First-principles data

Calculations on Sr2H2IBr [P4/nmm] with r2SCAN+rVV10 yield an E_f of -1.51 eV per atom.
Calculations on LiPdCu4 [P4/mmm, tetragonal] with DFT-r2SCAN yield an E_f of -0.13 eV per atom.
Calculations on NaRaAu [Cmcm, orthorhombic] with DFT-r2SCAN yield an E_f of -0.45 eV per atom.
Calculations on NBrCl2 [Pmm2, orthorhombic] with r2SCAN+D4 yield an E_f of -0.07 eV per atom.